crystal  symmetry  case  theory  remark  result
reaction Ti(cyclo[CCHCHCHCH])(CH3)2(Cp)* → Ti(CH3)2(Cp)* + cyclo[CCHCHCHCH]* on N/Ti-terminated TiN(100)  -  -  optB88-vdW//rev-vdW-DF2  this method puts whole depositions too far uphill  ΔrE for separately adsorbed species 0.14 eV
diamond cubic elemental silicon  -  pair made of substitutional C and substitutional Te, charge 0, atom: C with 3 Si at 1.87 to 1.88 Å, part of the defect  PBEsol ΔSCF on r2SCAN geometries  such values missed their lab check; one k-point can split like atoms by about 0.3 eV  C 1s core-level binding energy shift relative to substitutional C on the Si site in charge state 0 -1.71 eV
SiClF2(ads) → SiClF(ads) + F(ads) on Si-terminated tetragonal MoSi2(112)  -  -  optB88-vdW//rev-vdW-DF2  the same calculation in rev-vdW-DF2 missed its lab check; the saddle has no imaginary mode on a rigid slab  forward barrier Ea,fwd, referenced to the adsorbed reactant 0.48 eV
SiCl2F_ads → SiClF_ads + Cl_ads on silicon-terminated NiSi2(111)  -  -  harmonic transition-state theory on r2SCAN+rVV10//rev-vdW-DF2  the same calculation in rev-vdW-DF2 missed its lab check on barriers  log₁₀ of the forward rate constant kf (s⁻¹) at 200 °C 2.6; log₁₀ of the forward rate constant kf (s⁻¹) at 300 °C 4.4; log₁₀ of the forward rate constant kf (s⁻¹) at 400 °C 5.6; log₁₀(k_−1/s⁻¹), reverse step, per site with θ = 1 for each reacting adsorbate, T = 300 °C 5.9
clean (010) face of orthorhombic NiSi (Pnma, shortest axis b)  -  C atom (bonded to 3 H and C; one of 2 alike) of intact adsorbed acetylacetone (enol), areal coverage of 0.89 per square nanometer  r2SCAN ΔSCF on r2SCAN+rVV10 geometries  not checked against measurements; the thin slab distorts; the surface is metastable, as it has a lower form  core-level C 1s binding-energy shift (relative to C bonded to 3 H and C in gaseous Hacac, 1.50 Å from its heavy neighbour, after adding the adsorbate-free surface's work function) -1.04 eV; initial-state part of the C 1s shift (relative to C bonded to 3 H and C in gaseous Hacac, 1.50 Å from its heavy neighbour, after adding the adsorbate-free surface's work function) 0.96 eV; final-state (screening) part of the C 1s shift (relative to C bonded to 3 H and C in gaseous Hacac, 1.50 Å from its heavy neighbour, after adding the adsorbate-free surface's work function) -2.00 eV
the gas-phase ion-pair formation e⁻ + CHF=CH → C2H2⁺ + F⁻ + e⁻  -  parent molecule: 2-fluorovinyl radical  PBE0-D3(BJ)//ωB97X-D3(BJ)  not checked against measurements  reaction threshold energy from thermochemistry at 0 K 10.12 eV
pristine (0001) face of the α polymorph of Al2O3  -  ordered monolayer of the thiol C8H18S (R-SH → RS* + H*, R = octyl, H* on a surface anion), 2.56 molecules/nm², 1 per cell  rev-vdW-DF2  this kind of calculation missed its lab check; such tilts were far too large  chain tilt with respect to the substrate normal 63 deg
polar orthorhombic (Pca21) ZrO2 with Sc on 6.25% of the cation sites and Mo on 3.12% of the cation sites  -  zero stress, single Zr29Sc2MoO64 SQS, single domain, axis 1 ∥ long axis, axis 3 ∥ P (fluorite reference)  r2SCAN+rVV10  not checked against measurements  piezoelectric stress constant e33 -1.90 C m⁻²; piezoelectric stress constant e31 -2.31 C m⁻²; piezoelectric stress constant e32 -2.19 C m⁻²; piezoelectric stress constant e15 -0.33 C m⁻²; piezoelectric stress constant e24 0.74 C m⁻²
amorphous HfSiO4  -  reaction Hf-O + NH3 → Hf-NH2 + H-O of one molecule with one Hf-O bond, at one 2.07 Å bond picked as typical, with the attacked Hf bonded to 6 O, and the leaving O to 1 Si and 2 Hf at angles of 100° and 141° to the bond  rev-vdW-DF2 on r2SCAN+rVV10 geometries  barely checked against measurements; a learned potential made the glass; probably about 0.2 eV too low, to judge by coupled cluster on molecules; the search is unsure in glasses with a metal; the attacked bond doesn't fully break  energy of the activated complex relative to the free gas and the bare glass 1.48 eV; barrier height from the molecule's lowest-energy configuration adjacent to the bond 1.72 eV
the sublimation 1/2 W2Br8S2(s) → WBr4S(g)  -  molecular crystal, space group P21/c, 2 formula units per primitive cell  rev-vdW-DF2  this method missed its lab check on differences between like compounds  change in zero-point vibrational energy (ZPVE) upon sublimation -1.7 kJ/mol
amorphous TiO2 with 4.1 OH per nm²  -  reaction Ru(tmm)(CO)3 → Ru(tmm)(CO)2* + CO (Ru(tmm)(CO)3 = tricarbonyl(trimethylenemethane)ruthenium) at a full inhibitor layer of 3-hexyne (bound by hexyne + H* → C6H11*; 2.7 per nm²), less one molecule per cell,, 1.46 nm² cell, gas at 10 Pa  transition-state theory on r2SCAN+rVV10  not checked against measurements; an unconfirmed saddle; one patch of a glass that a learned potential made; the separated products may be too high; with estimated vibrations  log10 of the net rate per site in s⁻¹ at 150 °C, ignoring competing reactions -12.6; log10 of the net rate per site in s⁻¹ at 250 °C, ignoring competing reactions -10.4; log10 of the net rate per site in s⁻¹ at 350 °C, ignoring competing reactions -8.8
Cu3Al  Pmmn  disorder due to antisite defects, LRO parameter 0.00, ordered = 1, random = 0  DFT-PBEsol  -  closest Al···Al contact 2.58 Å; minimum interatomic distance r_min for Al-Cu pairs 2.43 Å; closest Cu···Cu contact 2.47 Å